Calculations on interstitial Au in α-quartz SiO2 in P3221 (charge +2, spin 1/2, about C2 symmetry, nucleus: O with 2 Si at 1.64 to 1.66 Å, 2.47 Å from the atom with the most spin, mean of 2 alike) with HSE06 yield an isotropic ¹⁷O hyperfine coupling a of -30.1 MHz, an axial ¹⁷O hyperfine coupling b (A∥ = a + 2b) of -13.3 MHz, a net spin on the atom (in its Voronoi cell) of 0.074 electrons, a net s spin on the atom (in its PAW sphere) of 0.004 electrons and a net p spin on the atom (in its PAW sphere) of 0.065 electrons.

Calculations on a H–N defect pair (H_i–N_i) in monoclinic HfO2 (charge +1, spin 1/2, about C1 symmetry, nucleus: O with 1 N at 1.35 Å and 3 Hf at 2.17 to 2.33 Å, 1.35 Å from the atom with the most spin) with r2SCAN on HSE06 geometries (remark: this charge is never the stable one; in a test radical the isotropic part was over 25% off the all-electron value) yield an isotropic ¹⁷O hyperfine coupling a of -30.3 MHz and an axial ¹⁷O hyperfine coupling b (A∥ = a + 2b) of -31.7 MHz.